First-principles data

B3LYP-D4/C-PCM with no outer waters gives aqueous [TeO(HO2)(OH)2]⁻ (seesaw, singlet, ligand bound by 1 O, protonated at O; ligand, in any protonation state: peroxide) a Te–O bond distance to the ligand of 2.187 angstrom, a Te–O bond length for the oxo ligand of 1.867 angstrom, a minimum Te–OH bond distance of 2.015 angstrom and a longest Te–O(hydroxo) distance of 2.088 angstrom.